Computed values

At the r²SCAN+rVV10 level, the band of the O-H stretch of hydrogen-bonded OH bonded to Si (one mode per cell) at the reacting site before the step O-H* + (O)2HfCl2* → (O)3HfCl* + HCl (earlier: HfCl4 binds at O-H and loses Cl as HCl, then the grafted group loses Cl as HCl to another O-H) on OH-terminated amorphous SiO$_{2}$ (4.1 OH nm⁻²) (1.5 nm² surface cell) (remark: one small patch, and a learned potential made the glass) shows a mean length of the stretching bonds of 0.969 Å, a Cartesian force constant between the bond's two atoms (along the bond) of 44.7 eV/Å² and a hydrogen-bond length from H to Cl of 2.13 Å.